Formula; Space group; Case; experimental value; Functional; Remark; Result
21R-SiC; R3m; +1.2% uniaxial strain along [1-100]; "unstrained SiC (phase not stated): refractive index 2.67 (at 589 nm); unstrained SiC (α): electronic permittivity 6.7 (from n squared)"; DFT (PBEsol); -; "wavenumber of the lowest-lying optical phonon at the Brillouin zone centre (negative if imaginary) 122.0 1/cm; relative permittivity εr (electronic contribution, averaged over directions) 7.194; mean long-wavelength refractive index 2.682"
rhombohedral In₄GaP₂Sb₃; No. 160; +2.4% (0001) biaxial strain; -; HSE06 hybrid DFT; -; calculated Eg 0.00 eV
Ga5AlP4As2; P3m1; -; -; MS-PBEl; -; formation energy -0.26 eV/atom
NaRbSeO4; I-4; -; -; HSE06+BSE; -; "Eb (lowest direct exciton) 2.902 eV; spectral position of the lowest-energy bright exciton 4.479 eV; refractive index n at 589 nm with electron-hole interaction 1.540"
rhombohedral NaRhF₆; No. 148; -; -; BLYP; doubtful: it includes the strain energy of another functional's geometry; formation energy -1.90 eV/atom
SrRh2P2; P3221; -; -; r2SCAN meta-GGA; -; formation energy -1.11 eV/atom
A15 Ta3Au; Pm-3n; +1% uniaxial strain along [001], other dimensions held; unstrained Ta3Au (A15, Pm-3n): band gap 0 eV (a metal, no gap); HSE06 hybrid DFT; -; calculated Eg 0.00 eV
trigonal Cu₂Al₃; No. 164; -; -; r2SCAN meta-GGA; -; formation energy -0.20 eV/atom
φ-AgIn2; I4/mcm; -; -; HSE06 hybrid DFT; "doubtful: differences from other cells or methods may come from unequal k-meshes, smearings or other settings; without LO-TO splitting"; top zone-centre optical mode 175 1/cm
tetragonal carbon dioxide (CO₂); No. 136; at 4 GPa; -; TPSS; -; calculated Eg 7.14 eV
tetragonal Ti₆Mo₂CuNi₃; No. 107; -; -; DFT-LDA; doubtful: it includes the strain energy of another functional's geometry; formation energy -0.24 eV/atom
PbTi4O9; C2; -; -; HSE06 hybrid DFT; without LO-TO splitting; top zone-centre optical mode 881 1/cm
monoclinic LiHgI₃; No. 12; -; -; DD-r2SCANH; -; calculated minimum vertical band gap 3.325 eV
tetragonal Ca₂AgCd; No. 123; -; -; r2SCAN+SOC; -; electronic density of states near the Fermi level (within about 0.2 eV) 0.714 states/eV per atom
trigonal Ni₉CdIn₂; No. 164; -; -; r2SCAN meta-GGA; -; wavenumber of the lowest-lying optical phonon at the Brillouin zone centre (negative if imaginary) 79.69 1/cm
SnSiGe2; P3m1; at 4.5 GPa; -; PBEsol+SOC; -; average volume per atom 23.5 Å^3/atom
trigonal Ta₅Cr; No. 164; -; -; DFT (PBEsol); -; "electronic density of states near the Fermi level (within about 0.2 eV) 1.168 states/eV per atom; VRH shear modulus G 64.48 GPa; E_VRH 175.5 GPa; C11 292.3 GPa; C12 176.4 GPa; C13 166.7 GPa"
RuGa2; Fddd; +2% biaxial strain in the (100) plane; -; r2SCAN-L; -; "energy relative to the unstrained structure 9.067 meV per atom; average in-plane stress (tensile positive) 6.023 GPa"
hexagonal titanium monoselenide (TiSe); No. 187; -; -; r2SCAN meta-GGA; -; "density 6.158 g cm⁻³; average nearest-neighbor distance 2.598 angstrom; length of lattice vector a 3.419 angstrom; c-axis length 3.379 angstrom; avg. NN distance at the Se site (6 neighbors) 2.598 angstrom"
orthorhombic BaZn₂Ge₂; No. 69; -; -; r2SCAN meta-GGA; -; intrinsic resistivity at 300 K 40.2 uOhm cm
Cu3Ni3Sn2; Fmmm; -; -; r2SCAN meta-GGA; doubtful: the cell and its end members may not have kept one structure; energy of mixing ΔE_mix (reference states: Ni₃Sn and Cu₃Sn, both in space group Pm-3m) -2.782 meV per atom
hexagonal Ti₃Ir₂NiZn₃; No. 189; -; -; r2SCAN+rVV10; -; formation energy -0.58 eV/atom
tetragonal BaCu₂S₂; No. 141; -3% (001) biaxial strain; -; r2SCAN meta-GGA; -; "wavenumber of the lowest-lying optical phonon at the Brillouin zone centre (negative if imaginary) 25.35 1/cm; relative permittivity εr (electronic contribution, averaged over directions) 5.575; mean long-wavelength refractive index 2.361"
monoclinic CuSc₂CrO₆; No. 12; -; -; HSE06 hybrid DFT; -; maximum spin magnetic moment on a single atom 1.799 Bohr magnetons
tetragonal magnesium indium sulfide (MgIn₂S₄); No. 121; -; -; r2SCAN+D3(BJ); -; calculated minimum vertical band gap 2.204 eV
HfSn2S5Se; P3m1; -; -; r2SCAN+D3(BJ); -; wavenumber of the lowest-lying optical phonon at the Brillouin zone centre (negative if imaginary) 19.78 1/cm
L12 TiPd₃; No. 221; +2% (001) biaxial strain, out-of-plane dimension fixed; -; r2SCAN-L; -; "electronic density of states near the Fermi level (within about 0.2 eV) 0.707 states/eV per atom; mean Fermi velocity ⟨vF⟩ 1.900 10⁵ m/s; energy relative to the unstrained structure 14.05 meV per atom; average in-plane stress (tensile positive) 7.204 GPa"
PtCuPTe2; Cmc21; -; -; PET-OMAD-S (machine-learned potential); without LO-TO splitting; top zone-centre optical mode 337 1/cm
hexagonal V₃CrB₈; No. 191; -; -; r2SCAN meta-GGA; -; average volume per atom 7.8 Å^3/atom
tetragonal TaV₂Mo₅; No. 139; at the lattice parameters of TaNb₂Mo₅; -; DFT (PBEsol); -; wavenumber of the lowest-lying optical phonon at the Brillouin zone centre (negative if imaginary) 126.9 1/cm
Ca2CuSi; Amm2; -; -; PET-OMAD-S (machine-learned potential); without LO-TO splitting; top zone-centre optical mode 351 1/cm
tetragonal AgCuMgSiSe₄; No. 82; -; -; PET-OMat-S (machine-learned potential); -; "C44 26.03 GPa; VRH Poisson's ratio 0.340; polycrystalline longitudinal elastic wave velocity vl 4.162 km/s; isotropic aggregate VS 2.050 km/s; θD from the mean sound velocity 237.3 K"